Task: estimate the r2SCAN+rVV10 result for MnSeO4 [Cmcm] (remark: not the ground state).
Answer: highest spin moment of any atom 4.101 μB
Experiment gives it an ordered moment of 4.76 μB (α, NiSO4 type, for Mn, 5 K, neutron diffraction).